When a struck Si lattice atom in cubic ordered Si0.5Ge0.5 (F-43m, no. 216) (PKA bonded to 4 Ge, 144-atom supercell, T = 0 K, recoil about 3° off [111] and 3° from the direction to a bonded neighbor, impact parameter 0.1 Å with the Ge atom 2.4 Å ahead, single trajectory at a PKA energy of 15.7 eV) is calculated with r2SCAN molecular dynamics, the potential energy relative to the perfect crystal at 37.57 fs is 4.02 eV, the potential energy relative to the perfect crystal at 55.49 fs is 7.00 eV, the potential energy relative to the perfect crystal at 84.36 fs is 11.67 eV, the potential energy relative to the perfect crystal at 123.77 fs is 13.22 eV, the potential energy relative to the perfect crystal at 185.4 fs is 10.74 eV and the potential energy relative to the perfect crystal at 278.72 fs is 11.09 eV.
When a recoiling Si atom in Si3N4 (β-Si3N4 structure, bonded to 4 N, 182-atom cell at 0 K, kicked about 3° off [-1010], 55° from pointing at a bonded neighbour, on a line that passes 0.9 Å from the N atom 3.2 Å ahead, one trajectory after a recoil of 74 eV) is calculated with HSE06 on r2SCAN geometries (remark: not checked against measurements), the highest potential energy of any trajectory frame, referenced to the ideal crystal is 55.14 eV.
We ran r2SCAN molecular dynamics on a recoiling O atom in Al2O3 (corundum structure, bonded to 4 Al, 190-atom cell at 0 K, kicked about 3° off [10-10], 39° from pointing at a bonded neighbour, on a line that passes 0.2 Å from the O atom 2.9 Å ahead, one trajectory after a recoil of 56.3 eV) and found that its potential energy relative to the perfect crystal at 312.95 fs is 20.68 eV.
When a struck C lattice atom in cubic silicon carbide (F-43m, no. 216) (27.1 eV PKA bonded to 4 Si, 184-atom supercell, 0 K, recoil along [0.75 0.4 1], 54° from the direction to a bonded neighbor, impact parameter 1.0 Å relative to the C atom 2.9 Å ahead, single trajectory) is calculated with r2SCAN molecular dynamics, the potential energy relative to the perfect crystal at 23.74 fs is 16.65 eV, the potential energy relative to the perfect crystal at 36.39 fs is 20.88 eV, the potential energy relative to the perfect crystal at 55.94 fs is 22.33 eV, the potential energy relative to the perfect crystal at 82.42 fs is 20.84 eV, the potential energy relative to the perfect crystal at 121.81 fs is 19.16 eV and the potential energy relative to the perfect crystal at 181.83 fs is 18.04 eV.
When a struck As lattice atom in cubic gallium arsenide (F-43m, no. 216) (PKA bonded to 4 Ga, 144-atom supercell, T = 0 K, recoil about 3° off [111] and 68° from the direction to a bonded neighbor, impact parameter 2.1 Å with the Ga atom 4.2 Å ahead, single trajectory at a PKA energy of 11.9 eV) is calculated with RPBE on r2SCAN geometries (remark: not checked against measurements), the highest potential energy of any trajectory frame, referenced to the ideal crystal is 9.19 eV.
We ran HSE06 on r2SCAN geometries on a recoiling Ga atom in GaN (P63mc) (wurtzite structure, bonded to 4 N, 192-atom cell at 0 K, kicked about 3° off the line of one of its bonds, away from that neighbour, 67° from pointing at a bonded neighbour, 72° from the c axis, on a line that passes 1.3 Å from the Ga atom 4.3 Å ahead, one trajectory after a recoil of 24.8 eV) (remark: not checked against measurements) and found that its highest potential energy of any trajectory frame, referenced to the ideal crystal is 19.76 eV.
We ran DFT (r2SCAN) on a struck N lattice atom in hexagonal aluminum nitride (P63mc, no. 186) (WZ, PKA coordinated by 4 Al, 192 atoms, 0 K, recoil ≈3° off a bond axis and away from that neighbor, 68° to a PKA→bonded neighbor vector, 106° to c, impact parameter b = 1.4 Å for N 4.1 Å downrange, single run, E_PKA = 22.6 eV) (remark: not checked against measurements) and found that its highest potential energy of any trajectory frame, referenced to the ideal crystal is 17.67 eV.
We ran HSE06 on r2SCAN geometries on a struck Si lattice atom in cubic silicon (Fd-3m, no. 227) (E_PKA = 24.8 eV, one run, T = 0 K, 144 atoms, CN = 4 (Si), initial velocity along [-1 0.03 0.54], 40° off the PKA→bonded neighbor vector, impact parameter b = 1.1 Å to Si 3.7 Å ahead) (remark: not checked against measurements) and found that its highest potential energy of any trajectory frame, referenced to the ideal crystal is 20.89 eV.
We ran r2SCAN molecular dynamics on a struck O lattice atom in hafnium oxide (monoclinic baddeleyite structure, axes a < b < c, β = 99°, bonded to 3 Hf, 192-atom cell at 0 K, kicked along [0.79 -1 0.68], 33° from pointing at a bonded neighbour, on a line that passes 1.0 Å from the O atom 2.6 Å ahead, one trajectory after a recoil of 29.7 eV) and found that its potential energy relative to the perfect crystal at 28.05 fs is 17.35 eV, its potential energy relative to the perfect crystal at 41.64 fs is 19.78 eV, its potential energy relative to the perfect crystal at 62.87 fs is 17.47 eV, its potential energy relative to the perfect crystal at 93.45 fs is 17.70 eV, its potential energy relative to the perfect crystal at 139.97 fs is 17.63 eV and its potential energy relative to the perfect crystal at 209.62 fs is 15.27 eV.
When a struck O lattice atom in cubic magnesium oxide (Fm-3m, no. 225) (27.1 eV PKA bonded to 6 Mg, 184-atom supercell, 0 K, recoil along [-0.73 -0.14 -1], 37° from the direction to a bonded neighbor, impact parameter 0.6 Å relative to the O atom 2.9 Å ahead, single trajectory) is calculated with PBEsol on r2SCAN geometries (remark: not checked against measurements), the highest potential energy of any trajectory frame, referenced to the ideal crystal is 19.84 eV.
When a struck Ge lattice atom in cubic germanium (Fd-3m, no. 227) (PKA bonded to 4 Ge, 144-atom supercell, T = 0 K, recoil about 3° off [100] and 52° from the direction to a bonded neighbor, impact parameter 1.9 Å with the Ge atom 1.5 Å ahead, single trajectory at a PKA energy of 17.2 eV) is calculated with PBEsol on r2SCAN geometries (remark: not checked against measurements), the highest potential energy of any trajectory frame, referenced to the ideal crystal is 12.34 eV.
We ran PBEsol on r2SCAN geometries on a struck Si lattice atom in silica (α-quartz structure, bonded to 4 O, 180-atom cell at 0 K, kicked about 3° off the line of one of its bonds, away from that neighbour, 66° from pointing at a bonded neighbour, 68° from the c axis, on a line that passes 1.4 Å from the Si atom 4.7 Å ahead, one trajectory after a recoil of 39.1 eV) (remark: not checked against measurements) and found that its highest potential energy of any trajectory frame, referenced to the ideal crystal is 29.91 eV.
We ran RPBE on r2SCAN geometries on a struck C lattice atom in cubic carbon (Fd-3m, no. 227) (PKA bonded to 4 C, 184-atom supercell, T = 0 K, recoil about 3° off [110] and 37° from the direction to a bonded neighbor, impact parameter 0.1 Å with the C atom 2.5 Å ahead, single trajectory at a PKA energy of 61.6 eV) (remark: not checked against measurements) and found that its highest potential energy of any trajectory frame, referenced to the ideal crystal is 50.73 eV.
When a struck O lattice atom in disilicon dinitride oxide (sinoite structure, c < b < a, PKA bonded to 2 Si, 200-atom supercell, 0 K, recoil direction about 3° from [0-10] and 100° from the direction to a bonded neighbor, single trajectory, PKA energy 13.1 eV) is calculated with PBEsol on r2SCAN geometries (remark: not checked against measurements), the highest potential energy of any trajectory frame, referenced to the ideal crystal is 10.73 eV.
We ran DFT (r2SCAN) on a struck S lattice atom in tungsten disulfide (2H polytype, bonded to 3 W, 150-atom cell at 0 K, at r2SCAN+rVV10's lattice, kicked about 3° off the line of one of its bonds, towards that neighbour, 3° from pointing at a bonded neighbour, 47° from the c axis, on a line that passes 0.1 Å from the W atom 2.4 Å ahead, one trajectory after a recoil of 17.2 eV) (remark: not checked against measurements) and found that its highest potential energy of any trajectory frame, referenced to the ideal crystal is 15.06 eV.